Ni6BaK2Cs3O12 in P-1 | r²SCAN+U | magnetic moment: 0.00 μB/atom
Si5C2N4(11-1) in Cm | r2SCAN (remark: may be polar) | surface energy σ: 3.18 J m-2
Ho7FeNi8Sb8 in F-43m | r2SCAN | volumetric mass density: 9.03 g cm⁻³ | energy above the convex hull of competing phases: 41 meV atom⁻¹
K3Ge in P1, wavelength: 555, thickness: 200 | r2SCAN | difference in reflectivity between polarization directions at a wavelength of 555 nm: 2 points
ScSbO3 in R-3 | optB86b-vdW | volume: 16.1 Å³ per atom
BiPo5Te4 in R-3m | r²SCAN+rVV10 | volume: 34.6 Å³ per atom
Nb3ScO6(11-23) in P6_322 | r2SCAN (remark: may be polar) | surface energy σ: 1.94 J m-2
Re2SiO6 in P-31m | PBEsol | volumetric mass density: 9.98 g cm⁻³ | energy above the convex hull of competing phases: 44 meV atom⁻¹